First-principles data

1. InZn₂SrGe [I4mm], lattice fixed to that of SrMg₂InGe: r2SCAN+rVV10 density of states within about 0.2 eV of the Fermi level 0.216 states/eV per atom
2. Rb3VSeTe3 [R3m], on the lattice of Rb3NbSeTe3: DD-PBE0 theoretical band gap 1.86 eV
3. TaV5Rh2 [P-4m2], -1% biaxial strain in the (001) plane: DFT (r2SCAN) strain normal to the (001) plane 0.613 %
4. GeGaBiSe [P3m1]: BLYP+D3 (remark: doubtful: it relaxed to a cell whose proportions differ from the given one's by over 8%; without LO-TO splitting) highest zone-center phonon frequency 263 cm⁻¹
5. Al₂Cr₃B₂ [Cmmm], +2% isotropic strain within the (001) plane: DFT (PBEsol) (remark: not the ground state) net magnetic moment 0.37 μB per atom
6. Co₅Pt₂Fe₂Mn [P4/mmm]: MACE-MPA-0 (machine-learned potential) bulk modulus 179 GPa
7. TiCaF₆ [R-3]: hybrid DFT (HSE06) theoretical band gap 7.12 eV
8. Al₄N₂PAs [Cm]: DFT (r2SCAN) formation energy -0.75 eV per atom
9. AlHf₇C₂N₂ [Pmm2], +1.5% isotropic strain within the (001) plane: DFT (r2SCAN) longest distance from Al to its first shell of neighbours 2.074 Å, strain normal to the (001) plane -0.947 %
10. Pd₅MnSb [P4/mmm]: hybrid DFT (HSE06) density of states within about 0.2 eV of the Fermi level 0.233 states/eV per atom, spin polarisation near the Fermi level 20.24 %, largest spin moment on one atom 4.468 μB
11. ordered Cd₀.₅Hg₀.₅S [R3m]: LDA (VWN) theoretical band gap 0.00 eV
12. TaCs₂OCl₅ [I4mm]: WC (remark: doubtful: it includes the strain energy of another functional's geometry) formation energy -1.95 eV per atom
13. Zn₂OCl₂ [Fddd], under uniaxial strain of +1% in the [001] direction: DFT (PBEsol) energy relative to the unstrained cell 0.505 meV/atom, uniaxial stress, positive in tension 0.970 GPa
14. GaIn₂As₃ [C2/m], lattice fixed to that of In₂GaSb₃: hybrid DFT (HSE06) theoretical band gap 0.00 eV
15. Mo₂ZnMgN₄ [P-3m1], under uniaxial strain of -3.6% in the [0001] direction: DFT (LDA) theoretical smallest direct gap 1.813 eV
16. RuTaTi₂ [Ama2]: SevenNet-0 (machine-learned potential) formation energy -0.40 eV per atom
17. TaNbVWTe8 [Cm], +3% biaxial strain in the (100) plane: r2SCAN+rVV10 volume 27.3 Å³ per atom
18. C₅H₈F₄N₂O [C2/c], under 1 GPa pressure: HSE06+D3(BJ) theoretical band gap 6.39 eV
19. YbIn2O4 [C2/m]: DFT (PBEsol) hole mass (harmonic mean over directions) 1.579 m_e
20. Ni₆PtCo [P-6m2]: HISS theoretical band gap 0.00 eV
21. Mn₂GeBr₆ [P-31c]: r2SCAN+rVV10 (remark: doubtful) hole mass (harmonic mean over directions) 1.421 m_e
22. InZr₂N [R3m], lattice fixed to that of Ti₂InN: DFT (r2SCAN) mean distance to the nearest neighbour 2.344 Å, mean distance from the Zr site to its 3 nearest neighbours 2.163 Å
23. AgMg₂EuSi [I4mm]: DFT (PBEsol) density of states within about 0.2 eV of the Fermi level 1.723 states/eV per atom, spin polarisation near the Fermi level 77.07 %, largest spin moment on one atom 6.516 μB
24. Co5NiCu [I4mm]: TM net magnetic moment 1.30 μB per atom